First-principles data

PET-OMat-S (machine-learned potential) predicts that Cu₃MoTi₂ (space group P3m1) has an E_f of 0.15 eV per atom.

PBEsol predicts that Bi₂Au₄Na (space group R-3m) has an E_f of -0.06 eV per atom.

SevenNet-0 (machine-learned potential) predicts that CdMg₅O₆ (space group C2/m) has an E_f of -2.40 eV per atom.

PBE predicts that ZnGeN₂ (space group P3m1) (remark: doubtful: it includes the strain energy of another functional's geometry) has an E_f of 0.02 eV per atom.

PBEsol gives PdPt₅Ge₂Si (space group Pm) (remark: doubtful: it includes the strain energy of another functional's geometry) an E_f of -0.49 eV per atom.

PBE gives GaNi₄Ge₃ (space group Pmc2₁) an E_f of -0.31 eV per atom.

PBE predicts that Al₆Fe₉NdDy₂ (space group P6/mmm) has an E_f of -0.26 eV per atom.

optB86b-vdW predicts that Ti₂HfO₆ (space group P-3m1) (remark: doubtful: it includes the strain energy of another functional's geometry) has an E_f of -3.26 eV per atom.